Computed values

crystal & space group & system & method & remark & result \\
\hline
NaHf$_{2}$N$_{3}$ & P$\bar{3}$m1 & - & PBEsol & - & relative permittivity ε$_{r}$ (electronic contribution, averaged over directions) 7.641; n$_{∞}$ (orientational average) 2.764; Δn (n$_{e}$ − n$_{o}$) -0.783 \\
RbICl & P$\bar{1}$ & - & r²SCAN & - & relative permittivity ε$_{r}$ (electronic contribution, averaged over directions) 3.052; n$_{∞}$ (orientational average) 1.747 \\
RaMgPH & P3m1 & -1% biaxial strain in the (0001) plane & AK13 & - & relative permittivity ε$_{r}$ (electronic contribution, averaged over directions) 5.570; n$_{∞}$ (orientational average) 2.360; Δn (n$_{e}$ − n$_{o}$) -0.047 \\
Ag$_{4}$LiI$_{5}$ & R$\bar{3}$m & - & PBEsol & doubtful & relative permittivity ε$_{r}$ (electronic contribution, averaged over directions) 7.240; n$_{∞}$ (orientational average) 2.691 \\
In2STeSe & Cc & - & r²SCAN & - & relative permittivity ε$_{r}$ (electronic contribution, averaged over directions) 6.839; n$_{∞}$ (orientational average) 2.615 \\
ordered Cs$_{0.75}$Na$_{0.25}$Au & Pm$\bar{3}$m & - & PBEsol & doubtful & relative permittivity ε$_{r}$ (electronic contribution, averaged over directions) 4.816; n$_{∞}$ (orientational average) 2.195 \\
Ba3SrHf2Se6S2 & C2 & - & r²SCAN & - & relative permittivity ε$_{r}$ (electronic contribution, averaged over directions) 4.803; n$_{∞}$ (orientational average) 2.192 \\
TlHfS2Cl & P21/m & - & PBEsol & doubtful & relative permittivity ε$_{r}$ (electronic contribution, averaged over directions) 7.140; n$_{∞}$ (orientational average) 2.672 \\
InAl3PAs3 & Pmm2 & -3% uniaxial strain along [010], other dimensions held & PBEsol & doubtful & relative permittivity ε$_{r}$ (electronic contribution, averaged over directions) 9.967; n$_{∞}$ (orientational average) 3.157 \\
YNbO4 & I41/amd & on the lattice of YVO4 & SOGGA & - & relative permittivity ε$_{r}$ (electronic contribution, averaged over directions) 4.201; n$_{∞}$ (orientational average) 2.050; Δn (n$_{e}$ − n$_{o}$) 0.148 \\
CuCNSe & P6$_{3}$mc & - & LDA & - & relative permittivity ε$_{r}$ (electronic contribution, averaged over directions) 4.969; n$_{∞}$ (orientational average) 2.229; Δn (n$_{e}$ − n$_{o}$) 0.393 \\
H$_{4}$PbNCl$_{3}$ & R3 & at p = 4 GPa & LDA & doubtful & relative permittivity ε$_{r}$ (electronic contribution, averaged over directions) 3.951; n$_{∞}$ (orientational average) 1.988; Δn (n$_{e}$ − n$_{o}$) 0.122 \\
Cs$_{2}$SnCl$_{4}$I$_{2}$ & I4/mmm & - & PBEsol & doubtful & relative permittivity ε$_{r}$ (electronic contribution, averaged over directions) 3.661; n$_{∞}$ (orientational average) 1.913 \\
FrTl$_{2}$NbS$_{4}$ & I$\bar{4}$2m & - & r²SCAN & - & relative permittivity ε$_{r}$ (electronic contribution, averaged over directions) 5.042; n$_{∞}$ (orientational average) 2.245; Δn (n$_{e}$ − n$_{o}$) -0.327 \\
B$_{2}$PAs & P$\bar{4}$m2 & - & SOGGA11 & doubtful & relative permittivity ε$_{r}$ (electronic contribution, averaged over directions) 10.10; n$_{∞}$ (orientational average) 3.178 \\
RbNa2AgSO & Pmn21 & - & r²SCAN & - & relative permittivity ε$_{r}$ (electronic contribution, averaged over directions) 3.414; n$_{∞}$ (orientational average) 1.848 \\
Zn2Hf2SO5 & P1 & - & PBEsol & - & relative permittivity ε$_{r}$ (electronic contribution, averaged over directions) 5.567; n$_{∞}$ (orientational average) 2.360 \\
Cu1 K4 O2 Rb1 Te1 & P4/mmm, #123 & in the unit cell of RbK4CuO2Se & PBEsol & doubtful & relative permittivity ε$_{r}$ (electronic contribution, averaged over directions) 3.530; n$_{∞}$ (orientational average) 1.879 \\
ordered Ga$_{0.8}$Al$_{0.2}$P$_{0.4}$As$_{0.6}$ & R3m & - & PBEsol & doubtful & relative permittivity ε$_{r}$ (electronic contribution, averaged over directions) 11.67; n$_{∞}$ (orientational average) 3.416 \\
MgPbSnS$_{3}$ & P3m1 & - & EV93 & doubtful & relative permittivity ε$_{r}$ (electronic contribution, averaged over directions) 10.44; n$_{∞}$ (orientational average) 3.230 \\
Ba$_{2}$ZnTe$_{2}$F$_{2}$ & P$\bar{4}$m2 & shear strain of +2.25% between the [001] and [100] directions & AK13 & - & relative permittivity ε$_{r}$ (electronic contribution, averaged over directions) 4.788; n$_{∞}$ (orientational average) 2.188 \\
Y3CuPbS7 & P63 & - & PBEsol & doubtful & relative permittivity ε$_{r}$ (electronic contribution, averaged over directions) 10.53; n$_{∞}$ (orientational average) 3.245 \\
BiNbO$_{4}$ & P2/c & - & r²SCAN & - & relative permittivity ε$_{r}$ (electronic contribution, averaged over directions) 6.298; n$_{∞}$ (orientational average) 2.510 \\
InGa2AlAs4 & Cm & on the lattice of InGa2AlP4 & PBEsol & doubtful & relative permittivity ε$_{r}$ (electronic contribution, averaged over directions) 11.42; n$_{∞}$ (orientational average) 3.379 \\